When Pt substituting for Cr in spinel CdCr2S4 (Fd-3m) (25% Pt) is calculated with PBE0, the total magnetization of the cell is 8 μ_B and the maximum local spin moment is 2.968 μ_B.